## amorphous SiO2 with 4.1 OH/nm², reaction O-H* + HfCp(NMe2)3 → O-Hf(C5H5)(NMe2)2* + HNMe2 (HfCp(NMe2)3 = (cyclopentadienyl)tris(dimethylamido)hafnium) at a full inhibitor layer of HCOOH (bound by HCOOH + OH* → CHO2* + H2O; 4.1 per nm²), less one molecule per cell,, A = 1.45 nm² per cell
rev-vdW-DF2//r²SCAN+rVV10 results
remark: not checked against measurements; one patch of a glass that a learned potential made; other bonds change too; the slab has a lower form
reaction energy with the products still adsorbed, referenced to the separated reactants: -1.43 eV
overall reaction energy, separated reactants to separated products: -1.15 eV

## amorphous Si3N4 surface with 4.3 NH2 nm⁻² and 4.3 NH nm⁻², reaction PhCOOH → C7H5O2* + H* (PhCOOH = benzoic acid), A = 1.16 nm² per cell
r²SCAN+rVV10 results
remark: not checked against measurements; its edge-sharing tetrahedra may be unusually reactive; one patch of a glass that a learned potential made; the slab has a lower form
reaction energy with the products still adsorbed, referenced to the separated reactants: -1.39 eV

## the reaction MoH(CO)3* → MoH(CO)2* + CO* on Mo(110)
optB88-vdW//rev-vdW-DF2 results
remark: this method puts whole depositions too far uphill
energy change of the surface reaction, each species adsorbed on its own: -0.21 eV

## Si(111) covered by 1 ML H (one per top Si atom), etch step (*Si)SiF3 + F2(g) → *SiF + SiF4(g) (F2 breaking the last Si-Si back bond; once the site has reacted with 2 HF), surface area of 1.15 nm² per cell
HSE06-D3(BJ)//r²SCAN+rVV10 results
remark: not checked against measurements
overall reaction energy, separated reactants to separated products: -7.89 eV

## SiCl4* → SiCl3* + Cl* on Ru(0001)
optB88-vdW//rev-vdW-DF2 results
remark: not checked against measurements
energy change of the surface reaction, each species adsorbed on its own: -2.32 eV

## *Ti(NH2)F2 → *Ti(NH)F2 + *H on the N/Ti-terminated TiN(100) facet
r²SCAN+rVV10//rev-vdW-DF2 results
remark: this method puts whole depositions too far uphill
energy change of the surface reaction, each species adsorbed on its own: 0.46 eV

## surface reaction Ir(CH2CHCH2)2(ads) + H(ads) → Ir(CH2CHCH2)(ads) + CH3CHCH2(ads) on Ir(111)
rev-vdW-DF2 results
remark: this method puts whole depositions too far uphill
energy change of the surface reaction, each species adsorbed on its own: 0.20 eV

## clean (0001) facet of Co, reaction Ru(tmm)(CO)3 → C7H5O3Ru* + H* (by C-H scission; Ru(tmm)(CO)3 = tricarbonyl(trimethylenemethane)ruthenium) at a full inhibitor layer of acetic acid (bound by AcOH → C2H3O2* + ½ H2; 6.8 per nm²), less one molecule per cell,, A = 1.47 nm² per cell
r²SCAN+rVV10 results
remark: not checked against measurements; the inhibitors move aside, over an unknown barrier
reaction energy with the products still adsorbed, referenced to the separated reactants: 0.29 eV